Calculated properties

compound & space group & system & functional & remark & result \\
\hline
Co(0001) with 1.2×10¹⁴ F/cm² on its terrace & - & etch step *CoF + *F → CoF2(g) (the Co is an adatom, and takes F from the terrace), 0.84 nm² supercell & rev-vdW-DF2//r²SCAN+rVV10 & not checked against measurements; the initial surface has a lower form; the open-shell product is less sure & net reaction energy after product desorption 2.57 eV \\
a-Si$_3$N$_4$ (NH$_2$ areal density = 4.3 nm⁻², NH areal density = 4.3 nm⁻²) & - & etch step (*N)3SiF + HF(g) → (*N)2SiF2 + *NH (HF breaking the Si-N back bond), at the Si atom initially bonded to one F (1.61 Å) and three N (1.74, 1.74, 1.75 Å), 1.75 Å bond cleaved, 1.16 nm² surface cell & transition-state theory on HSE06-D3(BJ)//r²SCAN+rVV10 & r2SCAN+rVV10 missed its lab check on barriers; a proton is already shared or passed in the adsorbed state; its edge-sharing tetrahedra may be unusually reactive; one patch of a glass that a learned potential made; one site of one small amorphous model; the surface is metastable, as it has a lower form & log10 k (k in s⁻¹, reaction from the adsorbed state, 25 °C) -22.2; log10 k (k in s⁻¹, reaction from the adsorbed state, 250 °C) -7.1; log10 k (k in s⁻¹, reaction from the adsorbed state, 600 °C) 0.9 \\
Te at the coincidence boundary between Cu (111) and Ru (0001) & - & 1 solute per 0.72 nm², 13:12 surface unit cell match, twist angle 16.1°, Ru strain -2.7% and -2.7% & PBEsol & the same calculation in r2SCAN missed its lab check; an idealized interface, with no sites tried inside the Ru; the conductor would break within itself first & change in ideal work of separation per segregant atom, Rice-Wang thermodynamic model, segregant on the Cu fracture surface (negative if embrittling) -1.94 eV \\
amorphous phase of In-Ga-Zn-O with 1:3:6 cation stoichiometry & - & O atom (bonded to 2 Ga and 1 Zn; 2.61 Å from the defect) at an O vacancy (charge +2; the missing O was bonded to 2 Ga and 1 Zn; nearest metals Ga at 2.0 Å, Zn at 2.5 Å, Zn at 3.1 Å, Ga at 3.2 Å and Zn at 3.4 Å) & r2SCAN & such values missed their lab check; a learned potential made the glass; includes a lasting rearrangement of the glass & nuclear quadrupole coupling constant C_Q of ¹⁷O 4.99 MHz; quadrupole asymmetry parameter η 0.41 \\
O/Ru(0001) at θ = 1/4 ML, hcp hollow sites, (2×2) & - & band of the C-H stretch of CH bonded to two C and two Ru (one mode per cell) at the reacting site after the step RuCp2 → C10H9Ru* + H* (RuCp2 dissociates at a C-H bond of a ring), 1.0 nm² surface cell & PBEsol & not checked against measurements; the product may have lower forms & absolute IR intensity A per cell (E-field perpendicular to the surface) 0.0 km/mol \\
uncoated RuAl(110) substrate & - & ordered monolayer of the amine C12H27N (R-NH2 → RNH2*, R = dodecyl), 5.32 molecules per square nanometre, with 2 in the computational cell & rev-vdW-DF2 & this kind of calculation missed its lab check; r2SCAN+rVV10's magnetism here may be an artefact; such tilts were far too large & average tail tilt angle from the surface normal 25 ° \\
a-Ga-Zn-O (cation ratio Ga:Zn = 1:2) & - & Zn atom (bonded to 4 O; 3.65 Å from the defect) at interstitial H (charge +1; as a hydroxyl; nearest metals Zn at 2.3 Å, Zn at 2.4 Å, Ga at 2.5 Å, Zn at 2.5 Å and Zn at 2.5 Å) & r2SCAN & not checked against measurements; a learned potential made the glass; without the cell's charged background, about 0.2 eV higher per unit of positive charge; with the core hole its sign may differ & initial-state Zn 1s binding energy relative to the average for zinc in the defect-free film 0.39 eV; initial-state zinc 1s core-electron binding energy minus that of the same atom without the defect 0.09 eV \\
BN & P6$_3$mc & B4 structure, fully relaxed (pure) shear in the (0001)[1$\bar{1}$00] system & HSE06 on r²SCAN geometries & past the first instability in r2SCAN; on a coarse k-mesh that may miss the band edges & band-gap energy at the highest point of the r2SCAN stress–strain curve 4.04 eV \\
the reaction NH* → H* + N* on Ni2Al3(10-11) & - & - & non-spin-polarized r²SCAN+rVV10//rev-vdW-DF2 in VASP & the same calculation in rev-vdW-DF2 missed its lab check; these minima needn't be the lowest & E$_a$,fwd (from the adjacent pre-TS minimum) 1.504 eV; reverse barrier from the local minimum just after the transition state 1.886 eV \\
MFM capacitor at 0 V (ferroelectric: tetragonal P4mm PbTiO$_3$ (001), both electrodes: Au (001)) & - & 17 cation planes, TiO$_2$ termination, fcc Au electrodes adopting the film's in-plane lattice, abrupt single-domain model & PBEsol on r²SCAN+rVV10 geometries & not checked against measurements; the electrode is strained by up to 5.7%; sensitive to the k-mesh; a band edge is near the Fermi level in r2SCAN+rVV10, so carriers may spill into the film & normal component of the electric field within the film (negative if directed against the polarisation) -2.6 MV/cm \\
monoclinic ZrO$_2$ & P2$_1$/c & complex formed by an Al dopant on a Zr site and a Cl dopant on an O site ($\mathrm{Al_{Zr}}$–$\mathrm{Cl_{O}}$), charge +1, spin 1/2, on the O site with 3 Zr at a mean 2.09 Å, about C1 symmetry, nucleus: Zr with 7 O at 2.01 to 2.41 Å, 2.17 Å from the atom with the most spin & HSE06 & this charge is never the stable one; the isotropic part is numerically unsure by about 3 MHz; the isotropic part lacks core polarization & A(⁹¹Zr) principal value (smallest in magnitude) 10.8 MHz; ⁹¹Zr hyperfine interaction tensor eigenvalue of second-largest magnitude 11.8 MHz; largest-magnitude principal value of the ⁹¹Zr hyperfine tensor 12.5 MHz \\
dissociation of adsorbed N$_2$H$_4$ into 2 adsorbed NH$_2$ on Rh(111) at a F precoverage of 11.9 nm⁻² & - & supercell area of 1.01 nm² & rev-vdW-DF2 & this method missed its lab check on clean surfaces' barriers; the layer rearranges into a higher form than its reference, and a lower one may exist & reverse barrier referenced to the products adsorbed separately 1.43 eV \\
gaseous CoCp(NCMe) & - & name: (acetonitrile)(cyclopentadienyl)cobalt & binary-encounter-Bethe (BEB) theory on Hartree-Fock orbitals with an ωB97M-V threshold & not checked against measurements; a ground state's spin is unsure & total cross section for ionization by electron impact at 50 eV 17.5 Å²; total cross section for ionization by electron impact at 70 eV 19.0 Å²; total cross section for ionization by electron impact at 100 eV 19.0 Å²; total cross section for ionization by electron impact at 200 eV 15.8 Å²; total cross section for ionization by electron impact at 500 eV 9.77 Å²; total cross section for ionization by electron impact at 1000 eV 6.06 Å² \\
(110) CuI surface & - & reaction Cu(py)* + pyridine(g) → Cu(py)2* (py = pyridine) at a top Cu atom (originally bonded to 3 I), 1.52 nm² supercell & ωB97M-V//r²SCAN+rVV10 & not checked against measurements; a state may be metastable; crowded by its periodic images; includes a rearrangement of the surface & ΔE$_{uptake}$ of the ligand -0.51 eV \\
V_O–H complex near the o-Hf$_{0.5}$Zr$_{0.5}$O$_2$(100)/a-SiO$_2$ interface & - & 5.9 Å from interface 1, on the orthorhombic Hf$_{0.5}$Zr$_{0.5}$O$_2$ side & HSE06 & one site in one model; the passivant doesn't stay bonded at the defect; its depth differs with its charge; this method missed its lab check & isotropic HFCC (91Zr) of the atom with the largest spin population, charge state +2 -124.7 MHz \\
cluster of 5 nickel atoms on the otherwise adsorbate-free (110) face of rutile TiO$_2$ & - & lowest total energy among the structures sampled, no cluster-surface reaction & r²SCAN+rVV10 & this method missed its lab check; depends on the slab's thickness & E$_b$ = [n E$_{adatom}$/slab − E$_{cluster}$/slab − (n − 1) E$_{slab}$]/n 0.70 eV; E$_{detach}$ (one atom to an isolated adatom) 1.28 eV; E$_{form}$ per atom (vs. bulk metal) 1.50 eV; cluster binding energy per atom with respect to atoms in vacuum (> 0 if bound) 3.35 eV; energy to split into supported clusters of 3 and 2 atoms 1.40 eV \\
gas-phase protolysis Ni(CH2CHCH2)Cp + PH3 → Ni(PH2)Cp + CH3CHCH2 & - & - & ωB97X-D3(BJ) & - & bond length r(Ni–C) (reactant 1, reacting bond) 1.94 Å; Ni-C Mayer BO (reacting bond, reactant 1) 1.96; Ni Hirshfeld charge (first reactant) 0.10 e; reacting H-P bond distance in reactant 2 1.42 Å; BO_Mayer(H–P) of the reacting bond in reactant 2 0.98 \\
amorphous In$_2$O$_3$ capped with amorphous HfO$_2$ & - & O atom (bonded to 3 Hf at 2.06 to 2.40 Å; 1.9 Å from the defect's centre; 1.6 Å into the amorphous HfO2 from the interface) at an O vacancy (charge +2; at the interface) in a stack & HSE06 ΔSCF & atoms' shifts narrowly missed their lab check; one small model of the interface; includes a wider rearrangement of the stack & O 1s core-level shift relative to the same atom in the defect-free structure 0.84 eV \\
interstitial H in amorphous In-Si-Zn oxide (In:Si:Zn = 3:1:2) & - & 145-atom sample no. 6 & HSE06 + transition-state theory with r²SCAN prefactors & a learned potential made the glass; the activation energy is too high, to judge by measurements on In-Ga-Zn oxides & E$_a$(D) of the defect (q = +1, 100–400 °C) 1.04 eV; log10 of the diffusion prefactor in cm²/s (charge +1, 100 to 400 °C) -2.1 \\
TiSi$_2$ & Cmcm & Pd diffusion by exchange with a vacancy, on the Si site, paired with a V_Si, axes a < c < b & r2SCAN & not checked against measurements; activation energies built on it missed their lab check & E$_m$ in the (010) plane 1.17 eV; E$_m$ (3D), upper bound 2.52 eV; maximum saddle-point energy of the dopant-moving jumps, with the lowest dopant–vacancy pair as zero 1.17 eV \\
uncovered (10$\bar{1}$0) surface of hexagonal wurtzite-type ZnO & - & ordered monolayer of the amine C6H7N (R-NH2 → RNH2*, R = phenyl), 2.39 molecules per square nanometre, with 2 in the computational cell & r²SCAN+rVV10 on rev-vdW-DF2 geometries & not checked against measurements & SAM formation energy per molecule vs the unfunctionalized surface and gas-phase precursor (negative if exothermic) -1.83 eV \\
aqueous Si-N bond-breaking etch reaction between two HF molecules and the Si(NH$_2$)(OH)$_2$-NH$_2$ cluster model of SiN_x & - & with 3 extra water molecules treated explicitly, 1 mol L⁻¹ preassembled etchant, via an associative pathway & ωB97M-V/SMD//B3LYP-D4 & this method missed its lab check; ωB97M-V's Si-N barriers are far below those from measured etch rates & activation free energy at 25 °C (largest rise from the reactants or any earlier minimum) 39.8 kJ/mol; lg(k/s⁻¹) per bond from Eyring theory at 25 °C and c(preassociated etchant) = 1 mol/L 5.8 \\
surface reaction HfBr$_4$(ads) + H(ads) → HfBr$_3$(ads) + HBr(ads) on Si-terminated HfSi(210) (lattice parameters b < c < a) & - & - & RPBE//rev-vdW-DF2 & the saddle is only one stage's, and another may be higher; DFT didn't follow the whole path & reaction barrier referenced to the separately adsorbed reactants 1.90 eV \\
gaseous NEtMe2 & - & name: ethyldimethylamine & binary-encounter-Bethe (BEB) theory on G0W0 levels//ωB97X-D3(BJ) & not checked against measurements & total cross section for ionization by electron impact at 70 eV 14.6 Å²; total cross section for ionization by electron impact at 100 eV 14.2 Å²; total cross section for ionization by electron impact at 200 eV 11.2 Å²; total cross section for ionization by electron impact at 500 eV 6.55 Å²; total cross section for ionization by electron impact at 1000 eV 3.96 Å² \\